| compound | symmetry | system | functional | remark | result |
|---|---|---|---|---|---|
| amorphous InGaZnO_x (In/Ga/Zn molar ratio 1/1/4) | - | Zn atom (bonded to 4 O; 3.61 Å from the defect) at an O vacancy holding one H (charge -1; as H on metal; the missing O was bonded to 2 Ga and 2 Zn; nearest metals Zn at 1.3 Å, Ga at 1.9 Å, Ga at 2.4 Å, Zn at 2.5 Å and Zn at 2.9 Å) | LAK on r2SCAN geometries | such values missed their lab check; a learned potential made the glass; metals trap two of the electrons, and in HSE06 such forms are almost never as stable as charge +1 | electric quadrupole interaction constant C_Q(⁶⁷Zn) 13.2 MHz |
| amorphous In-Ga oxide (In:Ga = 2:1) | - | O atom (neighbours Ga at 1.95 Å (which has 5 O), In at 2.11 Å (6 O), In at 2.22 Å (6 O), In at 2.26 Å (6 O); 2.74 Å from the defect) at interstitial H (charge -1; as H on metal; nearest metals In at 1.9 Å, In at 1.9 Å, Ga at 2.6 Å, In at 3.2 Å and Ga at 3.3 Å) | r2SCAN ΔSCF | not checked against measurements; a learned potential made the glass; usually not the lowest form at this charge; includes a lasting rearrangement of the glass; without the cell's charged background, about 0.2 eV higher per unit of positive charge | O 1s core-level binding energy shift relative to the O average in the defect-free film -0.65 eV |
| otherwise H-capped Ge(001)-(2×1) slab in which one Ga replaces the other atom of the first atom's dimer | - | reaction Cl* + H* → HCl(g) (recombinative desorption) at neighbouring atoms of two dimers in one row (Ge-Cl and Ge-H), bare Ga (no H), cell area 2.56 nm² | HSE06-D3(BJ)//r2SCAN+rVV10 | not checked against measurements | energy change of reaction, final state = separated products 2.17 eV |
| Li diffusion along the coincident-site Rh(111)/Al2O3(0001) heterointerface (Al-terminated α-Al2O3) | - | periodic interface cell with 3:1 surface cells, 30° between the lattices, Al2O3 strain -2.2% × -2.2% | RPBE | the same calculation in r2SCAN missed its lab check; an idealized interface; the cell's two interfaces act on each other across the thin layer | segregation energy, E_seg, with respect to the most stable bulk site in Rh (negative for attraction) -0.80 eV |
| 1L AgBiP2Se6 (CuInP2S6 prototype) | - | dipole-up state, relaxation started from a polar geometry | HSE06 on r2SCAN+rVV10 geometries | not checked against measurements | valence-band maximum (VBM) energy referenced to the upper vacuum level, at a fraction 0.44 of the path from Γ to K -6.112 eV; CB edge position (K point) vs. top vacuum level -3.758 eV |
| 6-layer WS2 with stacking order AbA-CaC-AbA-BcB-AbA-BcB | - | stacking listed bottom to top, anions in uppercase | rev-vdW-DF2 | not checked against measurements | average electrostatic potential at the atoms of layer 2 relative to those of layer 1 (layers numbered from the bottom) 68.4 mV; average electrostatic potential at the atoms of layer 3 relative to those of layer 2 (layers numbered from the bottom) -60.6 mV; average electrostatic potential at the atoms of layer 4 relative to those of layer 3 (layers numbered from the bottom) -60.3 mV; average electrostatic potential at the atoms of layer 5 relative to those of layer 4 (layers numbered from the bottom) 59.8 mV; average electrostatic potential at the atoms of layer 6 relative to those of layer 5 (layers numbered from the bottom) -68.4 mV |
| bond scission in SiH2I2* yielding SiH2I* + I* on Si-terminated Mo3Si(110) after adsorption of an additional 8.9 Si atoms nm⁻² | - | supercell area of 1.35 nm² | rev-vdW-DF2 | DFT didn't follow the whole path | Si–I distance in the transition state, breaking bond 2.98 Å; imaginary frequency of the transition state (magnitude, rigid slab) 13 1/cm; net atomic Bader charges summed over the adsorbate in the transition state -0.31 e; zero-point vibrational energy correction to the forward reaction barrier -0.04 eV |
| orthorhombic Hf0.5Zr0.5O2(100) on amorphous SiO2 | - | Hf atom (bonded to 6 O at 1.93 to 2.52 Å; 2.4 Å from the defect's centre; 1.4 Å into the orthorhombic Hf0.5Zr0.5O2 from the interface) at an O vacancy (charge +2; 0.4 Å into the orthorhombic Hf0.5Zr0.5O2 from the interface) in a stack | PBEsol ΔSCF on HSE06 geometries | atoms' shifts narrowly missed their lab check; one small model of the interface; the alloy is an ordered stand-in; the frozen core made Hf's shifts 21% too large in test molecules | Hf 4f ΔBE, final-state part (with defect minus without, same atom) -0.03 eV |
| H-terminated Si(100)-(2×1) with one H per dimer atom | - | reaction Si-H* + Ti(NMe2)4 → Si-NMe2* + TiH(NMe2)3 (ligand's swap with surface hydrogen), cell area 1.18 nm² | transition-state theory on HSE06-D3(BJ)//r2SCAN+rVV10 with a ωB97M-V cluster correction | not checked against measurements; the products lie above the transition state | log_10 k(100 °C) for barrier crossing by the adsorbed reactant (k in s⁻¹) -0.8; log_10 k(200 °C) for barrier crossing by the adsorbed reactant (k in s⁻¹) 1.9; log_10 k(300 °C) for barrier crossing by the adsorbed reactant (k in s⁻¹) 3.7; log_10 k(400 °C) for barrier crossing by the adsorbed reactant (k in s⁻¹) 5.0 |
| decomposition of surface-bound SiH2Cl2 to surface-bound SiH2Cl and Cl on Si-terminated PtSi(011) (b < a < c) bearing an Pt precoverage of 17.7 per nm² | - | supercell area of 1.58 nm² | optB88-vdW//rev-vdW-DF2 | the same calculation in rev-vdW-DF2 missed its lab check on clean surfaces' barriers; an adsorbed state may be short-lived; it may split as it lands; the path may rise further; only an estimate, as no saddle converged; further bonds break past the saddle | forward barrier E_a,fwd, referenced to the adsorbed reactant 0.10 eV |
| GaP | F-43m, cubic | Ga-site As at a perfect (undissociated) screw dislocation, Burgers vector 1/2⟨110⟩, line along ⟨110⟩, core structure: glide set, reconstructed with a double period, one defect per 15.4 Å of line | r²SCAN | - | distance between As and its closest neighboring atom at the core, charge 0 2.34 Å; q_Löwdin(As) at the dislocation core, defect charge q = 0 0.19 e; distance of the lowest-energy site from the dislocation core centre, charge state 0 1.2 Å; percentage excess in Voronoi volume, in the pristine core, at its preferred site in charge state 0 8.1 % |
| single Pb atom on suspended single-layer 1T-TiS2 with one V_S in the top face | - | - | r2SCAN+rVV10 | not checked against measurements; assumes that the spin changes freely | through-layer migration barrier for an atom landing on the upper face, relative to its landing site 3.83 eV; penetration barrier from below, relative to the landing site 3.72 eV |
| surface reaction SiHCl3* → SiCl3* + H* on CsCl-type RuSi (110), Ru/Si-terminated, carrying 14.4 Si per nm² beforehand | - | supercell area of 0.97 nm² | rev-vdW-DF2 | this method missed its lab check on clean surfaces' barriers; the surface itself rearranges | reverse activation energy relative to the separately adsorbed products 1.30 eV |
| TaN | Fm-3m, cubic | unsupported (110) film with a thickness of 1.09 nm, made, conduction along [001] at 300 K, 7 atomic planes thick | RPBE on rescaled r2SCAN geometries | not checked against measurements | width-normalized ballistic conductance at ΔE_F = -0.2 eV 12.0 G₀/nm; width-normalized ballistic conductance at ΔE_F = -0.1 eV 11.9 G₀/nm; width-normalized ballistic conductance at ΔE_F = +0.1 eV 9.90 G₀/nm; width-normalized ballistic conductance at ΔE_F = +0.2 eV 9.27 G₀/nm |
| amorphous In-Ga oxide (In:Ga = 1:1) | - | O atom (bonded to 1 In and 2 Ga; to 2 In and 2 Ga without the defect; 2.67 Å from the defect) at an O vacancy (charge 0; the missing O was bonded to 3 In and 1 Ga; nearest metals In at 1.7 Å, Ga at 1.8 Å, In at 2.2 Å, In at 2.6 Å and Ga at 3.0 Å) | r²SCAN | not checked against measurements; a learned potential made the glass; with the core hole its sign may differ | O 1s BE shift (initial state only) vs. mean O BE of the defect-free film 0.34 eV; initial-state oxygen 1s core-electron binding energy minus that of the same atom without the defect 0.16 eV |
| non-crystalline In-Ga oxide of metal composition In:Ga = 1:2 | - | O atom (bonded to 2 In and 1 Ga; 1.65 Å from the defect) at interstitial H (charge +1; as a hydroxyl; nearest metals Ga at 2.3 Å, Ga at 2.4 Å, In at 2.5 Å, Ga at 3.0 Å and In at 3.0 Å) | r²SCAN | such values missed their lab check; a learned potential made the glass | NQCC C_Q for ¹⁷O -3.67 MHz; asymmetry η_Q of the quadrupole coupling tensor 0.65 |
| bilayer of BiTeI (Te-Bi-I from the bottom) in AbC AbC stacking | - | stacking listed bottom to top, anions in uppercase | r2SCAN+rVV10 | not checked against measurements | computed electronic band gap 1.4 eV |
| bare GaAs(110) | - | Zr atom (bonded to 4 N, and to As of the surface) of intact adsorbed Zr(NMe2)4, coverage 0.74 per nm² | HSE06 ΔSCF on r2SCAN+rVV10 geometries | not checked against measurements; less sure, as electrons probably drifted into a level that the hole pulls down; less sure for a transition metal in a compound | Zr 3d5/2 CLS relative to Zr bonded to 4 N in gaseous TDMAZ 0.67 eV |
| zinc-blende ZnSe | F-43m | vacancy of Se next to a vacancy of Zn, in its lowest form at each charge | r²SCAN | not checked against measurements | relaxation volume (charge state +1, electron reservoir at the VBM) 4.2 Å3; relaxation volume in charge state +1 with the Fermi level at the conduction band minimum 14.7 Å3; (dE_f/dε_∥)_min over orientations, (001) biaxial strain, tension positive, q = +1, E_F = E_VBM -37 meV/%; biaxial strain coefficient of the defect formation energy ((001) plane, tensile positive), highest value over all orientations, charge state +1, Fermi energy at the valence-band edge -2 meV/%; strain sensitivity of the defect formation energy under [110] uniaxial tensile stress, signed minimum over orientations (q = +1, Fermi level at VBM) -31 meV/%; max. dE_f/dε over orientations (uniaxial stress ∥ [110], tensile ε > 0, q = +1, E_F = E_VBM) 9 meV/% |
| 4H-SiC | - | carbon self-interstitial neighboring a gallium-for-silicon substitution (C_i–Ga_Si), 4H polytype, charge 0, spin 1/2, on the quasi-cubic site of Si, about Cs symmetry, nucleus: C with 4 Si at 1.88 to 1.91 Å, 2.72 Å from the atom with the most spin, mean of 2 alike | r2SCAN on HSE06 geometries | in a test radical the isotropic part was over 25% off the all-electron value | carbon-13 contact hyperfine coupling 50.7 MHz; ¹³C anisotropic hyperfine parameter b (A∥ = a + 2b) 4.50 MHz |
| zircon-type HfSiO4 | - | vacant oxygen site neighboring a nitrogen-for-oxygen substitution (VO–NO), defect charge of +3 | r²SCAN | such values missed their lab check, which had only other elements; the frozen core may make Hf's shifts 10 to 20% too large | initial-state Hf 4f core-level binding energy shift relative to the pristine crystal for an atom 2.0 Å from the defect center 0.88 eV; initial-state Hf 4f core-level binding energy shift relative to the pristine crystal for an atom 2.1 Å from the defect center 1.03 eV |
| one C atom on free-standing monolayer 1H-MoS2 with two S vacancies, one in each face and as close as they can be | - | - | r2SCAN+rVV10 | only between two bound sites, not for getting free | ZPE correction to the penetration barrier, from the adsorbed state -0.02 eV |
| α-quartz SiO2 | P3221 | S on O's site next to Zr on Si's site, charge -1, spin 1/2, about C1 symmetry, nucleus: Zr with 3 O at 1.97 to 2.00 Å and 1 S at 2.47 Å, part of the defect and with the most spin | PBEsol on HSE06 geometries | hardly checked against measurements for such a metal; much of the isotropic part may be the PAW potential's error; the isotropic part is numerically unsure by about 3 MHz; the orbital term is left out, and may be large; the isotropic part lacks core polarization | isotropic hyperfine parameter a for zirconium-91 -205 MHz |
| GaN(0001), with OH on three in four of the top Ga atoms and H2O on the rest | - | reaction O-H* + Ti(NMe2)4 → O-Ti(NMe2)3* + HNMe2 (first ligand exchange), 1.05 nm² cell | r2SCAN+rVV10 | this method missed its lab check on barriers; a higher saddle may lie on the way; includes a rearrangement after desorption; other bonds change too; the polar slab has an unscreened field; the saddle covers only a later part of the step; the saddle may be that of another motion | energetic span of the reaction path, desorption included (largest rise from any state to a later one) 0.03 eV |